Computed values

## Ta2GaC MAX phase (space group P63/mmc), at 8 GPa
GGA-PBEsol results
mean density of states in a window of roughly ±0.2 eV centred on EF: 0.357 states/eV per atom

## Co4CuAl5 (space group P4/mmm, #123)
optB86b-vdW results
mean density of states in a window of roughly ±0.2 eV centred on EF: 0.412 states/eV per atom

## YZn4Ga (space group Cmmm, #65)
HSE results
mean density of states in a window of roughly ±0.2 eV centred on EF: 0.191 states/eV per atom

## Au6ZnGa (space group Cmmm), +2.25% shear strain between [010] and [100]
BEEF-vdW results
mean density of states in a window of roughly ±0.2 eV centred on EF: 0.308 states/eV per atom
E_strained − E_unstrained: 0.852 meV per atom
shearing stress (τ): 0.640 GPa

## CrAu8 (space group I4/mmm)
GGA-PBEsol results
mean density of states in a window of roughly ±0.2 eV centred on EF: 0.363 states/eV per atom
electron spin polarization in an energy window around EF: -3.87 %
max. atomic spin moment ms: 3.571 Bohr magnetons

## neptunium (space group P4/nmm, #129), +1.2% biaxial strain in the (001) plane
r2SCAN+SOC results
mean density of states in a window of roughly ±0.2 eV centred on EF: 2.395 states/eV per atom
average Fermi velocity: 1.705 10⁵ m/s
average in-plane stress (tensile positive): 5.248 GPa

## SnHg4Se2Te3 (space group R3m, #160)
GGA-PBEsol results
remark: doubtful
mean density of states in a window of roughly ±0.2 eV centred on EF: 0.295 states/eV per atom

## ScRhIn5 (space group P4/mmm, #123)
LDA results
mean density of states in a window of roughly ±0.2 eV centred on EF: 0.310 states/eV per atom

## NpFe2Si2 (space group I4/mmm, #139), +4.5% biaxial strain in the (001) plane
LDA results
mean density of states in a window of roughly ±0.2 eV centred on EF: 3.272 states/eV per atom
max. atomic spin moment ms: 0.000 Bohr magnetons

## USiS (space group P4/nmm), +2.4% biaxial strain in the (001) plane
PBEsol+SOC results
mean density of states in a window of roughly ±0.2 eV centred on EF: 1.699 states/eV per atom
max. atomic spin moment ms: 1.265 Bohr magnetons
maximum on-site orbital magnetic moment (absolute value): 1.661 Bohr magnetons

## Ti4CrPt3 (space group P4/mmm, #123)
MVS results
mean density of states in a window of roughly ±0.2 eV centred on EF: 0.995 states/eV per atom

## CaVNO2 (space group I4/mcm, #140)
r²SCAN results
mean density of states in a window of roughly ±0.2 eV centred on EF: 0.100 states/eV per atom

## MoRh (space group P4/mmm), -2.4% biaxial strain in the (001) plane, other dimensions held
OFR2 results
mean density of states in a window of roughly ±0.2 eV centred on EF: 0.505 states/eV per atom
average Fermi velocity: 7.609 10⁵ m/s
E_strained − E_unstrained: 38.83 meV per atom
average in-plane stress (tensile positive): -18.37 GPa

## CoPtPd2 (space group Pmmm, #47)
r²SCAN results
mean density of states in a window of roughly ±0.2 eV centred on EF: 0.917 states/eV per atom
average Fermi velocity: 3.465 10⁵ m/s
electron spin polarization in an energy window around EF: -53.43 %
max. atomic spin moment ms: 2.298 Bohr magnetons

## Ta4AlSn (space group I422, #97)
r²SCAN results
mean density of states in a window of roughly ±0.2 eV centred on EF: 0.649 states/eV per atom

## Ta5Ag3 (space group Cmm2, #35)
rMS-RPBEl results
mean density of states in a window of roughly ±0.2 eV centred on EF: 0.871 states/eV per atom

## Ca4Pd3Zn (space group Pmm2, #25), on the lattice of Ca4Cu3Zn
AM05 results
mean density of states in a window of roughly ±0.2 eV centred on EF: 0.467 states/eV per atom

## FeNiCl6 (space group P-31m, #162)
r2SCAN+rVV10 results
mean density of states in a window of roughly ±0.2 eV centred on EF: 0.564 states/eV per atom
electron spin polarization in an energy window around EF: 99.78 %
max. atomic spin moment ms: 3.908 Bohr magnetons

## AgCo2GaTe4 (space group I-42m, #121)
N12 results
remark: not the ground state; doubtful
mean density of states in a window of roughly ±0.2 eV centred on EF: 0.856 states/eV per atom

## tantalum digermanide (space group C2/m, #12)
SOGGA results
mean density of states in a window of roughly ±0.2 eV centred on EF: 0.521 states/eV per atom

## ZrPt3Ge4 (space group Pm)
vdW-DF2 results
mean density of states in a window of roughly ±0.2 eV centred on EF: 0.542 states/eV per atom

## CdPbTeO6 (space group P312, #149), on the lattice of MnPbTeO6
MS-B86bl results
mean density of states in a window of roughly ±0.2 eV centred on EF: 0.446 states/eV per atom

## AgCuSeO4 (space group I-4, #82), on the lattice of AgCuSO4
r²SCAN results
mean density of states in a window of roughly ±0.2 eV centred on EF: 0.228 states/eV per atom

## Zr4N3 (space group Cmmm), -1.2% biaxial strain in the (001) plane
GGA-PBEsol results
mean density of states in a window of roughly ±0.2 eV centred on EF: 0.375 states/eV per atom
E_strained − E_unstrained: 5.305 meV per atom
average in-plane stress (tensile positive): -5.134 GPa

## Ag2HgPbS2Te2 (space group C2, #5)
TPSS results
mean density of states in a window of roughly ±0.2 eV centred on EF: 0.198 states/eV per atom

## L12 MnPt3 (space group Pm-3m)
HSE results
mean density of states in a window of roughly ±0.2 eV centred on EF: 0.485 states/eV per atom
electron spin polarization in an energy window around EF: 18.72 %
max. atomic spin moment ms: 4.266 Bohr magnetons
expt.: ordered moment = 3.6 μB (Cu3Au type, for Mn, 77 K, neutron diffraction and magnetization)

## Pt3AgCu4 (space group Pmm2, #25), -3% uniaxial strain along [010]
r2SCAN+D3(BJ)-ATM results
mean density of states in a window of roughly ±0.2 eV centred on EF: 0.442 states/eV per atom
applied uniaxial stress (σ > 0 for tension): -1.754 GPa

## AgIn5 (space group Cmmm), -1.6% biaxial strain in the (100) plane
GGA-PBEsol results
mean density of states in a window of roughly ±0.2 eV centred on EF: 0.427 states/eV per atom
E_strained − E_unstrained: 2.492 meV per atom
average in-plane stress (tensile positive): -0.886 GPa

## diindium tritelluride (space group P3m1, #156)
HSE06+D3(BJ) results
mean density of states in a window of roughly ±0.2 eV centred on EF: 0.224 states/eV per atom

## Sc2InSe (space group R-3m, #166), +1.5% uniaxial strain along [11-20]
r²SCAN results
mean density of states in a window of roughly ±0.2 eV centred on EF: 0.526 states/eV per atom
average Fermi velocity: 4.069 10⁵ m/s
E_strained − E_unstrained: 1.064 meV per atom
applied uniaxial stress (σ > 0 for tension): 1.009 GPa

## full-Heusler ScPd2Pb
MS2 results
mean density of states in a window of roughly ±0.2 eV centred on EF: 0.445 states/eV per atom
average Fermi velocity: 5.683 10⁵ m/s

## Pt3Se4 (space group R-3m), at 1 GPa
r²SCAN results
mean density of states in a window of roughly ±0.2 eV centred on EF: 0.312 states/eV per atom